Simulation summary

| formula | case | functional | remark | result |
|---|---|---|---|---|
| hydroxylated m-HfO2(-111) with 2.3 terminal OH, 2.3 bridging OH and 2.3 H2O per nm² | N atom (in C8H25N4Sn; bonded to 2 C and Sn; one of 2 alike) of reacted Sn(NMe2)4 (turned into C8H25N4Sn (with H from the slab, on Hf and O)), adsorbed at a surface density of 0.76 × 10¹⁴ per cm² | r2SCAN+rVV10 | other products may be lower | minimum N–C bond length 1.44 Å; max. N-C bond distance 1.45 Å; bond distance R(N–Sn) 2.07 Å; vertical position with respect to the top non-H surface atom prior to adsorption 2.9 Å |
| hydroxylated anatase TiO2(001) surface (4.7 terminal OH/nm²) | N atom (in C12H30N3Ti; bonded to 2 C and Ti; one of 3 alike) of the adsorbed product of the step O-H* + Ti(NEt2)4 → O-Ti(NEt2)3* + HNEt2, adsorbed at a surface density of 0.78 × 10¹⁴ per cm² | r2SCAN+rVV10 | the real surface's full reconstruction is left out; the product may have lower forms | minimum N–C bond length 1.45 Å; max. N-C bond distance 1.47 Å; bond distance R(N–Ti) 1.89 Å; vertical position with respect to the top non-H surface atom prior to adsorption 3.0 Å |